Simulation summary

SiO2 (amorphous, densified), one CO2 molecule
functional: transition-state theory on r2SCAN on r2SCAN+rVV10 geometries
remark: not checked against measurements; the glass is a bond-switching model; uncertain by an order of magnitude or more; a real film may be far more permeable; in some cells a lower path may be missing
log10 of the permeability in mol/(m s Pa) (dilute gas, 25 °C, median over 5 cells): -58.3
log10 of the permeability in mol/(m s Pa) (dilute gas, 200 °C, median over 5 cells): -42.8
log10 of the permeability in mol/(m s Pa) (dilute gas, 400 °C, median over 5 cells): -34.8
log10 of the permeability in mol/(m s Pa) (dilute gas, 900 °C, median over 5 cells): -26.7

amorphous porous organosilicate (SiCOH) with a 2:3 molar ratio of methyl groups to silicon (Si27C18O45H54 structural model), one N2 molecule, at one supercell's bottleneck, with a closest N–H contact of 2.90 Å and its centre 2.87 Å from the nearest atom of the empty host
functional: transition-state theory on r2SCAN+rVV10
remark: not checked against measurements; the glass is a bond-switching model; may be far too high, as there is hardly a barrier; a lower path may be missing; the top is approximate, as no saddle converged; uncertain by an order of magnitude or more; a real film may be far more permeable
log10 of the permeability in mol/(m s Pa) (that cell's, dilute gas, 25 °C): -11.3
log10 of the permeability in mol/(m s Pa) (that cell's, dilute gas, 200 °C): -11.7
log10 of the permeability in mol/(m s Pa) (that cell's, dilute gas, 400 °C): -11.9

amorphous silicon oxycarbide with 9% C and no H (modelled as Si42C10O64), one NH3 molecule, at one cell's bottleneck, in a ring of 9 Si, 2 C and 7 O atoms, centred 1.57 Å from the nearest atom of the undisturbed glass, closest contact H to O 1.70 Å
functional: transition-state theory on r2SCAN+rVV10
remark: not checked against measurements; the glass is a bond-switching model; for the intact gas, which may also react with the glass; uncertain by an order of magnitude or more; a real film may be far more permeable
log10 of the permeability in mol/(m s Pa) (that cell's, dilute gas, 200 °C): -36.9
log10 of the permeability in mol/(m s Pa) (that cell's, dilute gas, 400 °C): -30.8
log10 of the permeability in mol/(m s Pa) (that cell's, dilute gas, 900 °C): -24.6